With LAK on r2SCAN+rVV10 geometries, we obtain for 2H-MoS₂:Br (P63/mmc, [Br] = 3.7×10²⁰ cm⁻³, 1% of S sites) (bulk van der Waals crystal, ordered neutral dopants, lattice fixed at undoped-host r2SCAN+rVV10 values, m (Cs) site, without spin-orbit coupling) (remark: not checked against measurements; another form is close in energy, and other methods may prefer it) an energy of the K conduction valley above the CBM, undoped host of 0.038 eV and a change on doping of the K conduction-band valley energy relative to E_C of 0.025 eV.
Calculations on 2H-MoTe₂:Sn (P63/mmc, [Sn] = 5.4×10²⁰ cm⁻³, 4.17% of Mo sites) (layered crystal in bulk form, neutral dopant superlattice, r2SCAN+rVV10 cell parameters of the undoped host, SOC excluded) with LAK on r2SCAN+rVV10 geometries (remark: not checked against measurements) yield an energy of the K conduction valley above the CBM, undoped host of 0.172 eV and a K valley depth below the valence band maximum (undoped host) of 0.025 eV.
With HSE06 on r2SCAN+rVV10 geometries, we obtain for 2H-MoTe2 (P63/mmc) with As on 6.25% of the Te sites (1.6×10²¹ cm⁻³) (bulk layered crystal, periodic array of neutral dopants, at the undoped r2SCAN+rVV10 lattice, no spin-orbit coupling) (remark: not checked against measurements; its carriers are neither clearly free nor bound) an energy of the K conduction valley above the CBM, undoped host of 0.175 eV, a change on doping of the K conduction-band valley energy relative to E_C of -0.068 eV and a K valley depth below the valence band maximum (undoped host) of 0.054 eV.